perovskite YScO3(001) covered by L21 Co2FeAl(110) was studied in r2SCAN+rVV10, where its shortest interatomic distance across the interface equals 1.93 Å and its interface dipole potential equals 1.37 eV.
rhombohedral InF3(01-12) covered by fcc Pt(111), fit 2 was studied in r2SCAN+rVV10, where its shortest interatomic distance across the interface equals 2.05 Å and its interface dipole potential equals -1.40 eV.
Cmcm Nb2B3(010) on F-43m ZnS(110) was studied in r2SCAN+rVV10, where its shortest interatomic distance across the interface equals 2.49 Å and its interface dipole potential equals -0.570 eV.
rhombohedral LaAlO3(10-14) covered by tetragonal FePt(100) was studied in r2SCAN+rVV10, where its shortest interatomic distance across the interface equals 2.01 Å and its interface dipole potential equals 0.156 eV.